DFT results

- gas-phase reaction SnCl3(NH2) → SnCl2(NH2) + Cl: r2SCAN-D4//PBE0-D3(BJ) bond dissociation enthalpy at 298 K 339.9 kJ/mol
- one H substituting for O in amorphous In-Ga-Zn oxide (In:Ga:Zn = 3:1:1), charge 0, with H bonded to Zn at 1.67 Å, Zn at 2.00 Å, and 2.68 Å from the nearest O: r²SCAN (remark: a learned potential made the glass) Bader charge of H -0.46 e
- clean Ge(001)-2×1, neutral C atom on Ge's site, 1.28 nm² cell: HSE06-D3(BJ)//r2SCAN+rVV10 (remark: r2SCAN+rVV10 missed its lab check) segregation energy from the ninth atomic layer to the top atomic layer (negative if favourable) -0.46 eV, segregation energy from the ninth atomic layer to the second atomic layer (negative if favourable) -0.25 eV, segregation energy from the ninth atomic layer to the third atomic layer (between the dimer rows) (negative if favourable) 0.31 eV, segregation energy from the ninth atomic layer to the third atomic layer (under a dimer row) (negative if favourable) -0.60 eV, segregation energy from the ninth atomic layer to the fourth atomic layer (between the dimer rows) (negative if favourable) 0.25 eV, segregation energy from the ninth atomic layer to the fourth atomic layer (under a dimer row) (negative if favourable) -0.55 eV
- W at the Σ11 (113)[11̄0] symmetric tilt grain boundary in fcc Rh, substituting for Rh, 8.35 solute atoms per nm²: PBEsol + Landauer transport (remark: the same calculation in r2SCAN missed its lab check on pure metals' clean boundaries; the solute hardly binds there; the solute's site lies off the boundary plane; may not be converged) specific resistance added to the clean boundary's 0.531 fΩ m², specific resistance 0.733 fΩ m², mean electron reflection probability 63.2 %, Landauer conductance per area 0.8624 ×10¹⁵ S/m²
- Al–I scission step Al(C5H7O2)I* → Al(C5H7O2)* + I* (C5H7O2 = acetylacetonate) on Al/Ni-terminated NiAl(110), acac: acetylacetonate: harmonic transition-state theory on RPBE//rev-vdW-DF2 (remark: the saddle has no imaginary mode on a rigid slab; an earlier saddle may be higher) log10 of the forward rate constant in s⁻¹ (200 °C) 11.5, log10 of the forward rate constant in s⁻¹ (300 °C) 11.7, log10 of the forward rate constant in s⁻¹ (400 °C) 11.8, log10 of the backward rate constant in s⁻¹ (300 °C, per site at unit coverages) 11.2
- near-interface Si vacancy in SiO₂/Si(110), 6.7 Å into the Si from interface 1, at a site bonded to 4 Si: HSE (remark: one site in one model) net spin moment (charge state -1) 1 μB, shortest distance across the vacancy, Si-Si (charge state -1) 2.66 Å, largest Hirshfeld spin of one atom, on Si (charge state -1) 0.31 μB
- the gas-phase dissociative ionization e⁻ + ZnMe2(PMe3) → ZnMe2 + PMe3⁺ + 2 e⁻: B2GP-PLYP-D3(BJ)//ωB97X-D3(BJ) (remark: not checked against measurements) thermochemical threshold energy at 0 K 7.98 eV
- bare W(110) slab, full inhibitor layer of pinacolborane (bound by HBpin → BC6H12O2* + ½ H2), 1.48 nm² cell, 2.7 molecules per nm²: RPBE//r2SCAN+rVV10 (remark: r2SCAN+rVV10 missed its lab check on layers' densities and losses; this form may be reached only by further steps) mean reaction energy per molecule 0.43 eV, reaction energy of putting back the most weakly held molecule 1.06 eV
- amorphous SiO₂ with 4.1 OH/nm², butanal adsorbed, 1.45 nm² cell: transition-state theory on optB88-vdW//r2SCAN+rVV10 (remark: not checked against measurements; one patch of a glass that a learned potential made; the slab has a lower form) Arrhenius activation energy of molecular desorption (250 °C) 1.25 eV, log10 of the rate constant of molecular desorption in s⁻¹ (150 °C) 3.0, log10 of the rate constant of molecular desorption in s⁻¹ (250 °C) 5.9, log10 of the rate constant of molecular desorption in s⁻¹ (350 °C) 7.8, log10 of the rate constant of molecular desorption in s⁻¹ (450 °C) 9.2
- (001)-oriented polar orthorhombic Hf₀.₅Zr₀.₅O₂ (space group Pca2_1) between short-circuited (110)-oriented molybdenum electrodes, 8 cation planes thick, ordered alloy, bcc Mo strained to fit the film, single domain, polarization counted from cubic fluorite, with Si in place of all the outermost cations at its top interface, polarized away from the top interface: r2SCAN+rVV10 (remark: the same calculation in HSE06 missed its lab check) electron barrier (interface that the polarization points away from) 1.50 eV, electron barrier (interface that the polarization points toward) 1.48 eV, hole barrier (interface that the polarization points away from) 3.15 eV, hole barrier (interface that the polarization points toward) 3.17 eV
- a free-standing (101) film of 8 cation layers cut from polar orthorhombic (Pca21) HfO2, polar axis c, with 3 × (O added as a peroxide) on each face per 36 Å² cell: r2SCAN+rVV10 (remark: not checked against measurements; includes the effect of the field from its faces' net charge; it may have no barrier to the lower form; only metastable) excess energy per surface area (mean of both faces, relative to the crystal and free O2 at 0 K) 2.663 J/m², energy relative to the bulk monoclinic (P21/c) phase and free O2 at 0 K 801.0 meV per cation, energy change from the bare film (per O added as a peroxide, taking up O2, negative if favorable) 0.222 eV, energy above the lowest structure found for this film 10 meV per cation
- CH3C(CH)N adsorbed on Si-terminated Mo3Si(110): rev-vdW-DF2 shortest bond from adsorbate C to surface Si 1.86 Å, shortest bond from adsorbate C to surface Mo 2.38 Å, shortest bond from adsorbate N to surface Si 1.80 Å, shortest bond from adsorbate N to surface Mo 2.08 Å, longest C-H bond length within the adsorbate 1.10 Å, longest C-C bond length within the adsorbate 1.50 Å
- I-loss channel forming TeI⁻ in DEA to gaseous TeI₂: r2SCAN-D4//ωB97X-D3(BJ) (remark: not checked against measurements) thermochemical threshold energy at 0 K -0.76 eV
- bare Cu₂O(111) slab, etch step HCl(g) → Cl (on 1 Cu) + H (on 1 O) (HCl splitting its H-Cl bond, starting over Cu and O), 1.24 nm² cell: r2SCAN+rVV10 (remark: the surface is metastable, as it has a lower form) highest occupied level of the slab (before the step, relative to vacuum) -5.20 eV, lowest unoccupied level of the slab (before the step, relative to vacuum) -4.31 eV, change in the cell's outward dipole (with the products adsorbed, from the surface before the step) -0.06 e Å
- the gas-phase dissociative electron attachment e⁻ + AsOBr → AsO + Br⁻: PBE0-D3(BJ)//ωB97X-D3(BJ) (remark: not checked against measurements) thermochemical threshold energy at 0 K -0.33 eV
- CH₂CHCH₂ on Pt(111), 1.29 nm² cell: r2SCAN+rVV10//rev-vdW-DF2 (remark: a forced packing, past saturation) mean formation energy per adsorbate (7.0 per nm², against CH4(g) and H2(g)) 3.25 eV
- alpha-GaN, pair made of a lithium interstitial defect and lithium substituting for gallium, charge -1, Cs symmetry, local vibrational mode: the 5th highest of 9 found about its light atoms, in a phonon gap: r²SCAN (remark: further local modes may be missing) share of the mode's kinetic energy (on an N 2.38 Å from the defect's Li) 0.02, angle of the motion from the c axis (for the defect's Li with the longer distance to its nearest N) 86 degrees
- IrAl (#221), freestanding 0.21-nm-thick (110)-oriented thin film, 1 atomic layer: RPBE on rescaled r2SCAN geometries (remark: not checked against measurements) excess energy over the bulk crystal (0 K) 1.549 eV/atom, excess energy per nominal surface area (0 K) 1.91 J/m²
- gaseous AlMe3(NHMe2), name: (dimethylamine)trimethylaluminium: ωB97M-V//ωB97X-D3(BJ) change in the cation's energy on relaxing from the neutral's geometry -0.98 eV
- Zr₂Sb (#139), r2SCAN structure: r2SCAN + spin-orbit coupling + Boltzmann transport with a constant mean free path (remark: not checked against measurements) transverse orbital magnetoresistance Δρ/ρ (averaged over three axes, with field times mean free path at 100 T nm) 2.1 %, transverse orbital magnetoresistance Δρ/ρ (averaged over three axes, with field times mean free path at 1000 T nm) 59 %, longitudinal orbital magnetoresistance Δρ/ρ (averaged over three axes, with field times mean free path at 100 T nm) 0.98 %, longitudinal orbital magnetoresistance Δρ/ρ (averaged over three axes, with field times mean free path at 1000 T nm) 19 %
- CH₃CH₂C_ads → CH₃CHC_ads + H_ads on aluminum-terminated theta-phase CuAl₂(001): rev-vdW-DF2 (remark: the surface itself rearranges) C-H distance in the transition state (breaking bond) 1.81 Å, magnitude of the transition state's imaginary frequency (rigid slab) 581 cm-1, net Bader charge on the adsorbate in the transition state -2.25 e, zero-point correction to the forward barrier -0.19 eV
- wet chemical oxidation of the Si-Si bond in silicon (cluster model Si(SiH₃)₂F-SiH₃) by aqueous HO₂⁻, 3 further explicit waters, etchant at 1 mol/L, multistep oxidation: DLPNO-CCSD(T)/CBS//B3LYP-D4 plus ωB97M-V/SMD solvation (remark: this method missed its lab check; no saddle was found, so a constrained structure stands in for it) Gibbs energy of the first transition state relative to the separated reactants (Si-O forms, 25 °C) 28.2 kJ/mol
- LiNbO₃ (#161), LiNbO3-type structure, in tension along [10-11], other stresses relaxed: RPBE (remark: the structure may change to another form before the highest stress; past the first instability in r2SCAN) true tensile stress (at 18.8% tensile strain) 5.36 GPa, true tensile stress (at 20% tensile strain) 2.55 GPa
- N on O's site in amorphous In-Ga-Zn oxide (In:Ga:Zn = 2:1:1), at an O site originally bonded to Ga at 1.87 Å, In at 2.05 Å, In at 2.14 Å: r²SCAN (remark: a learned potential made the glass; not checked against measurements, and a related check on crystals missed; one site in one model) reaction energy of filling the O vacancy (negative if favourable) (from ½N2, charge 0 when empty and -1 when filled, Fermi level at the conduction band minimum) 0.67 eV, reaction energy of filling the O vacancy (negative if favourable) (from ½N2, charge +2 when empty and -1 when filled, Fermi level at the conduction band minimum) 0.15 eV